DFT results

| crystal | symmetry | system | functional | remark | result |
|---|---|---|---|---|---|
| γ-Nb4N3 | - | +4.5% shear, axes [001] and [100] | CHGNet 0.3.0 (machine-learned potential) | - | E_strain 1.705 meV per atom; shearing stress (τ) 1.217 GPa |
| AlCuNiMo | No. 99 | +2% equibiaxial strain in (100), other strain components zero | PBEsol | doubtful | E_strain 12.24 meV per atom |
| InAl3BAs5 | R3m | +1.5% shear strain between [11-20] and [1-100] | AM05 | doubtful: the k-mesh, or the interpolation on it, may be too coarse | E_strain 0.415 meV per atom; shearing stress (τ) 0.479 GPa |
| C54 TiGe2 | Fddd | +3% uniaxial strain along [100], other dimensions held | SevenNet-0 (machine-learned potential) | - | E_strain 5.997 meV per atom; stress along the uniaxial loading direction (positive for tension) 4.022 GPa |
| W7Ta | No. 123 | +2% equibiaxial strain in (100), other strain components zero | GFN1-xTB (tight binding) | - | E_strain 28.55 meV per atom; average in-plane normal stress (+ tensile, − compressive) 12.68 GPa |
| Ti3RuZn2 | P4/mmm | +3% uniaxial strain along [001] | MACE-MPA-0 (machine-learned potential) | - | E_strain 4.117 meV per atom; stress along the uniaxial loading direction (positive for tension) 2.713 GPa |
| 1T-platinum disulfide | No. 164 | +6.75% shear, axes [11-20] and [0001] | r2SCAN+D3(BJ) | - | E_strain 6.976 meV per atom; shearing stress (τ) 1.766 GPa |
| strontium aluminum niobate | No. 123 | +2% [001] uniaxial strain, lateral dimensions fixed | r²SCAN | - | E_strain 3.738 meV per atom; stress along the uniaxial loading direction (positive for tension) 5.266 GPa |